DFT results

* InSn2AgTe4 in #10, neutral Ag self-interstitial, 32-atom supercell, referenced to the pure elements: rev-vdW-DF2 (remark: doubtful: it includes the strain energy of another functional's geometry) formation energy 1.27 eV
* NbV2Ga2 in P4/mbm, neutral V-on-Nb antisite, 30-atom cell, from the pure elements: LDA (remark: doubtful: it includes the strain energy of another functional's geometry) formation energy 0.60 eV
* Pd9NbTi2 in #123, neutral vacant Pd site (site 4 of 4), 48-atom supercell, referenced to the pure elements: SevenNet-0 (machine-learned potential) formation energy 1.60 eV
* Hg2PdRb2Cl8 in #12, neutral Pd-on-Hg antisite, 26-atom supercell, referenced to the pure elements: PBEsol formation energy 0.75 eV
* W13Ta3 in #38, neutral vacant Ta site (next to 1 Ta and 7 W), Ta-rich environment, 32 atoms per supercell: PET-OMAD-S (machine-learned potential) formation energy 4.13 eV
* VZn2AcN4 in #121, neutral vanadium-on-Ac antisite, 32-atom supercell, referenced to the pure elements: HSE06 (remark: doubtful: it includes the strain energy of another functional's geometry) formation energy 2.34 eV
* MgCaBaTe3 in #63, neutral vacant Te site (6-fold site), 36-atom supercell, referenced to the pure elements: HSE06 formation energy 3.72 eV
* VTi4O8 in #12, neutral vacant O site (next to 2 Ti and 1 V), 26-atom supercell, referenced to the pure elements: r²SCAN+rVV10 formation energy 5.57 eV
* InMg7 in #12, neutral interstitial N atom, Mg-rich environment, 32 atoms per supercell: LDA (remark: doubtful: it includes the strain energy of another functional's geometry) formation energy -1.57 eV
* ordered BaMg0.75Zn0.25 in #123, neutral Zn-on-Mg antisite (next to 8 Ba and 6 Mg), 32-atom supercell, referenced to the pure elements: r²SCAN+SOC (remark: doubtful: it includes the strain energy of another functional's geometry) formation energy -0.12 eV
* InSc2YN in #123, neutral interstitial H atom, 30-atom supercell, referenced to the pure elements: HSE06 (remark: doubtful: it includes the strain energy of another functional's geometry) formation energy 0.14 eV
* Pt2Yb in #227, neutral vacant Yb site, Yb-rich environment, 24 atoms per supercell: HSE06 (remark: doubtful: it includes the strain energy of another functional's geometry) formation energy 2.46 eV
* Ga8Ru3Y3 in #12, neutral Ga self-interstitial, 28-atom supercell, referenced to the pure elements: r²SCAN formation energy 1.65 eV
* TiNb2Ta3C6 in #2, neutral vacant C site (next to 3 Nb and 3 Ta), 24-atom supercell, referenced to the pure elements: HSE06 (remark: doubtful: it includes the strain energy of another functional's geometry) formation energy 0.42 eV
* Zn2Ni6C in #225, neutral Ni-on-Zn antisite, 36-atom supercell, referenced to the pure elements: r²SCAN formation energy 1.49 eV
* La3Y2Sn3 in P63/mcm, neutral Sn vacancy, 32-atom cell, from the pure elements: PET-OMAD-S (machine-learned potential) formation energy 2.80 eV
* W3TaS8 in #44, neutral vacant W site (site 2 of 2), 24-atom supercell, referenced to the pure elements: SevenNet-l3i5 (machine-learned potential) (remark: doubtful: it includes the strain energy of another functional's geometry) formation energy 4.40 eV
* AlTlLi2Se4 in #82, neutral vacant Se site, 32-atom supercell, referenced to the pure elements: SOGGA (remark: doubtful: it includes the strain energy of another functional's geometry) formation energy 1.96 eV
* ordered Ba0.5Sr0.5AgZn in #164, neutral vacant Sr site, 24-atom supercell, referenced to the pure elements: PET-OMAD-S (machine-learned potential) formation energy 2.54 eV
* MoTiS2Se2 in #156, neutral interstitial F atom, 24-atom supercell, referenced to the pure elements: PET-MAD-S 1.6 (machine-learned potential) (remark: doubtful: it includes the strain energy of another functional's geometry) formation energy -2.43 eV
* Sn4Ni3Pt2 in #156, neutral vacant Ni site (next to 2 Pt and 6 Sn), 36-atom supercell, referenced to the pure elements: PBEsol formation energy 0.97 eV
* GaIn6Sb7 in #1, neutral vacant In site (site 4 of 6), 28-atom supercell, referenced to the pure elements: optB88-vdW (remark: doubtful: it includes the strain energy of another functional's geometry) formation energy 1.69 eV
* scandium oxide bromide, neutral vacant Br site in a sheet, 24-atom supercell, referenced to the pure elements: SevenNet-0 (machine-learned potential) formation energy 2.43 eV
* In8P3As4Sb in R3m, neutral P vacancy (site 1 of 3), 48-atom cell, from the pure elements: LDA (remark: doubtful: it includes the strain energy of another functional's geometry) formation energy 2.58 eV
* Rh4YLa2Sb3 in #115, neutral Rh self-interstitial, 30-atom supercell, referenced to the pure elements: optPBE-vdW (remark: doubtful: it includes the strain energy of another functional's geometry) formation energy -0.20 eV
* YRu2Zn2C in P4/mmm, neutral H interstitial, 24-atom cell, from the pure elements: r²SCAN formation energy 0.01 eV
* Ga2In3ScN6 in #156, neutral vacant N site (site 3 of 6), 36-atom supercell, referenced to the pure elements: PBEsol formation energy 1.70 eV
* Al3ZnCa3Ge2 in #189, neutral Zn-on-Ge antisite, 27-atom supercell, referenced to the pure elements: WC (remark: doubtful: it includes the strain energy of another functional's geometry) formation energy 1.04 eV
* Y2TaNbSi2 in P-4m2, neutral Y interstitial, 24-atom cell, from the pure elements: HSE06 (remark: doubtful: it includes the strain energy of another functional's geometry) formation energy 3.82 eV
* SnTi2WS8 in #12, neutral W self-interstitial, 36-atom supercell, referenced to the pure elements: r²SCAN formation energy 0.84 eV
* silicon monoarsenide, neutral vacant Si site (site 2 of 3) in a sheet, As-rich environment, 36 atoms per supercell: PET-OMAD-S (machine-learned potential) formation energy 1.77 eV
* Sc5As4Se in #71, neutral vacant Sc site (site 1 of 3), 30-atom supercell, referenced to the pure elements: r²SCAN formation energy 3.71 eV